First-principles data

Task: estimate the vdW-DF-cx result for Cs4HgP2 (R-3m).
Answer: incompressibility 20 GPa

Task: estimate the DFT-r2SCAN result for MgRh₅P (P4/mmm) (constrained to the MgPt₅P lattice).
Answer: ⟨dNN⟩ 2.507 Å and average distance from the Rh site to its first coordination shell 2.657 Å

Task: estimate the DFT-HSE06 result for Li₃NbS₂Se₂ (Cmm2) (-1.6% (100) biaxial strain).
Answer: calculated band-gap energy 3.44 eV

Q: What does DFT-PBEsol give for Zr₈W (I4/mmm)?
A: The ΔHf is 0.08 eV per atom.

Q: What does TM give for Hf2Ta2Se7Te (Pm)?
A: The calculated band-gap energy is 0.00 eV.

Q: What does HSE06+D3 give for CSe₂ (P4₂/mnm) (at 4 GPa)?
A: The calculated band-gap energy is 1.98 eV.

Q: What does r2SCAN+rVV10 give for Ba₂VO₃H (Immm) (at 6 GPa)?
A: The calculated band-gap energy is 1.02 eV.

Q: What does DFT-r2SCAN give for B20 CrGe (P2₁3) (moments aligned in the same direction)?
A: The magnetization M is 0.97 μB per atom.

Q: What does DFT (LDA) give for WMn₂Ge (P4/mmm)?
A: The incompressibility is 285 GPa.

Task: estimate the DFT-PBEsol result for C₆H₂₈N₆S₆Pb₂ (P-1) (remark: doubtful).
Answer: CBM effective mass 3.99 m_e

Q: What does DSH give for C₁₀H₁₂O₈ (P-1) (at 6 GPa)?
A: The calculated band-gap energy is 6.55 eV.

Task: estimate the DFT-PBEsol result for Cr5Ir (P4/mmm) (-3% biaxial strain in the (001) plane).
Answer: strain perpendicular to the (001) plane 3.711 %